First-principles data

RbCaSb [P4/nmm], (100) surface plane, 13.3 Å film / PBEsol / ionization energy 3.5 eV
K4BaU3O12 [Im-3m], vanadium atom occupying a U lattice site, 1 in 6 / PBEsol / net spin magnetisation per cell 1 Bohr magnetons / largest local magnetic moment (spin contribution) 0.150 Bohr magnetons
TaRh2 [Cmcm] / MGGAC / DOS within ~0.2 eV of EF 0.632 states/eV per atom
Cd3HgZnS5 [R3m], (11-20) surface plane, 8.1 Å film / r2SCAN+D3(BJ)-ATM / ionization energy 6.1 eV
Mg2Cd3S5 [Imm2], (100) surface, 8.1 Å film / LDA / calculated min. direct gap 2.120 eV
YTlSeTe [P-6m2], (11-20) surface, 10.5 Å film / HSE06 / calculated min. direct gap 2.032 eV
MgInAl [P4/nmm], (100) surface plane, 10.8 Å film / r2SCAN+rVV10 / work function φ 4.0 eV
MoO2Cl2 [Cc], sheet, 1 layer / HISS (remark: doubtful) / harmonic mean of the directional hole effective masses 1.879 m_e
W5Ag [Cmmm], (100) surface, 9.1 Å film / mBEEF / DOS within ~0.2 eV of EF 0.990 states/eV per atom
GaAl2PSb2 [Imm2] / r2SCAN+D3(BJ)-ATM+SOC / electron effective mass m* 0.20 m_e
NiSi2P3 [Imm2], (100) surface plane, 5.2 Å film / MACE-MPA-0 (machine-learned potential) / γ_surf 0.8 J m-2
HfSe3 [P2_1/m], In atom occupying a Se lattice site (In(Se)) (site 2 of 3), 1 in 24 / rVV10 (remark: doubtful) / substitution energy E_sub 0.1 eV
In2TeS [Pmn2_1] / HSE06 (remark: doubtful: the k-points may have missed a band edge, or a crossing of bands) / electron effective mass m* 0.26 m_e
MnIr2Ni6 [P-1], (100) surface plane, 8.6 Å film / PBEsol (remark: not the ground state) / work function φ 5.0 eV
LaNb2Al4 [I4/mmm], (100) surface plane, 14.0 Å film / LDA / calculated band gap Eg 0.0 eV
Zn2InAl3O8 [P1], Ti atom occupying an Al lattice site (Ti(Al)) (site 3 of 3), 1 in 6 / PBEsol (remark: doubtful) / net spin magnetisation per cell 0.489 Bohr magnetons / largest local magnetic moment (spin contribution) 0.383 Bohr magnetons